Calculated properties

Calculations on CuGa3As2Te2 [P-4m2] with r2SCAN+rVV10 yield a distance to the next valence band of 0.00 eV. With r2SCAN+rVV10, we obtain for CuLaSrSeS2 [Cmcm] a distance to the next valence band of 0.00 eV. Calculations on SrLi4Sb2 [R-3m] with DFT (r2SCAN) yield a distance to the next valence band of 0.00 eV. Calculations on TaTlSBr4 [C2] with r2SCAN+rVV10 yield a distance to the next valence band of 0.02 eV. Calculations on PbAgCl3 [Cm] with r2SCAN+rVV10 yield a distance to the next valence band of 0.10 eV. With r2SCAN+rVV10, we obtain for C17H15ClO2S [P-1] a distance to the next valence band of 0.07 eV. With r2SCAN+rVV10, we obtain for SnGa2CdAs4 [I-42m] a distance to the next valence band of 0.00 eV. With r2SCAN+rVV10, we obtain for MgLiFrSe2 [I-4m2] a distance to the next valence band of 0.00 eV. Calculations on Ba2SiTe2S2 [P21/m] with r2SCAN+rVV10 yield a distance to the next valence band of 0.39 eV. Calculations on majindeite (Mo3Mg2O8) with r2SCAN+U yield a distance to the next valence band of 0.00 eV. Calculations on Li7N2H [R-3m] with DFT (r2SCAN) yield a distance to the next valence band of 0.00 eV. Calculations on MgCuYTe3 [P2_1/m] with r2SCAN+rVV10 yield a distance to the next valence band of 0.37 eV. With DFT (r2SCAN), we obtain for Al2Ge2O7 [P2_1/c] a distance to the next valence band of 0.00 eV. With DFT (r2SCAN), we obtain for Tl3Rb2CsF6 [C2/m] a distance to the next valence band of 0.20 eV. Calculations on Ga2Al2GeO8 [C2/m] with DFT (r2SCAN) yield a distance to the next valence band of 0.29 eV. Calculations on Ba2SrMoO6 [I4/m] with DFT (r2SCAN) yield a distance to the next valence band of 0.04 eV.